Calculated properties

PBEsol gives VMo3N4 (space group P-6m2, #187) (sheared by +3.6% between the [0001] and [1-100] axes) an electronic DOS in a window of about ±0.2 eV centered on the Fermi energy of 0.364 states/eV per atom, a strain-induced change in total energy of 9.687 meV/atom and a stress in shear of 9.161 GPa.